Calculated properties

DFT-LDA run on Al2PAs (P-4m2), neutral As vacancy, 32-atom cell (remark: doubtful: the moment doesn't fit the electron count, so bands are partly filled on this k-mesh) finished: total spin moment per cell = 0.831 μ_B, maximum local spin moment = 0.037 μ_B
HSE06 hybrid DFT run on 2H-SiGe (11-20), H-terminated 7.8 Å slab finished: E_vac − E_VBM = 5.20 eV
DFT-LDA run on rhombohedral CdCl2 (R-3m, #166), two-dimensional (2D) nanosheet, 4 layers thick finished: electron affinity = 4.83 eV
DFT (PBE) run on monoclinic HfTiO4 (100) (C2/m, #12), t_film = 15.1 Å finished: electron affinity = 3.74 eV
DFT (PBE) run on tetragonal InN (I4/mmm, #139), In_i^{×}, biaxially strained by -0.75% in the (001) plane, cell of 32 atoms finished: density of states within about 0.4 eV of the Fermi energy = 0.164 states/eV per atom
DFT (PBE) run on tetragonal Ti2CN (P4/mmm, #123), Nb_Ti (next to 2 C and 4 N), 1 out of 16 finished: density of states within about 0.4 eV of the Fermi energy = 0.320 states/eV per atom
RPBE run on monoclinic YNbO4 (001) (P2/c, #13), t_film = 10.5 Å finished: electron affinity = 3.33 eV
MACE-MPA-0 (machine-learned potential) run on trigonal Ba2SrZr3O9 (P-3m1, #164) finished: bulk modulus B = 152 GPa
DFT (PBEsol) run on K2TaNbO6 (Pm) finished: lattice parameter a = 4.006 Å, b lattice parameter = 3.980 Å, lattice parameter c = 7.994 Å, angle between the a and c axes of the conventional cell = 90.05 °
DFT (PBEsol) run on chalcopyrite CdGeAs2, Ge_As^{×}, 32-atom cell, μi = μi(pure element) finished: E_form = 0.89 eV
DFT (PBE) run on TiBe (Imma) finished: density of states within about 0.4 eV of the Fermi energy = 0.763 states/eV per atom, Drude plasma energy ħω_p averaged over directions = 3.786 eV, (ρλ)_avg over directions = 11.29 10⁻¹⁶ Ω m², alloy formation energy referenced to the P63/mmc phases of beryllium and titanium = -73.46 meV/atom
DFT (PBEsol) run on Si2CGe (R3m), (11-20) surface, 6.9 Å film finished: workfunction = 4.51 eV
PET-OMat-S (machine-learned potential) run on hexagonal Pd2Ge (P-62m) finished: E_f = -0.53 eV/atom
DFT (PBEsol) run on tetragonal VF2 (P42/mnm, #136), H_i^{×}, biaxially strained by +0.5% in the (001) plane, cell of 24 atoms (remark: doubtful) finished: maximum local spin moment = 2.672 μ_B
PET-MAD-S 1.6 (machine-learned potential) run on orthorhombic W3MoSi8 (Cmmm, #65) finished: bulk modulus B = 200 GPa
DFT (PBEsol) run on alpha-cristobalite SiO2 (P41212, #92), B_Si, x_B = 12.5% finished: lattice parameter a = 4.956 Å, lattice parameter c = 6.826 Å, mean dopant–neighbour distance over the 4 closest atoms = 1.455 Å, relative change in volume per atom = -6.423 %
DFT (PBE) run on SnSi2Ge3 (Imm2), (010) surface, 12.1 Å film, hydrogen-capped finished: E_vac − E_VBM = 4.25 eV
DFT (PBEsol) run on W2MoS3Se3, sheet finished: lattice parameter a = 3.208 Å, b lattice parameter = 16.64 Å, nearest-neighbor distance averaged over all atoms = 2.433 Å, distance between the outermost atomic planes = 3.422 Å, average bond length from S to its 3 closest atoms = 2.396 Å
SevenNet-0 (machine-learned potential) run on orthorhombic TaNb2WO8 (010) (Cmm2, #35), t_film = 3.5 Å finished: specific surface energy = 1.18 J m-2
PET-OMAD-S (machine-learned potential) run on InTe (Fm-3m), (001) surface, 12.3 Å film finished: specific surface energy = 0.19 J m-2
WC run on monoclinic Ba2Ni5Ge4 (100) (C2/m, #12), t_film = 16.2 Å (remark: doubtful) finished: density of states within about 0.2 eV of the Fermi energy = 0.545 states/eV per atom
MACE-MPA-0 (machine-learned potential) run on hexagonal Ti2InC (P63/mmc, #194), Ti_In^{×}, 32-atom cell, μi = μi(pure element) finished: E_form = 0.88 eV
r²SCAN+D4 run on CdBiO2Br (P21/m), (010) surface, 8.4 Å film finished: theoretical smallest direct gap = 3.345 eV
DFT (PBE) run on rhombohedral KNaSb2O6 (R3, #146) finished: volume = 15.3 Å3/atom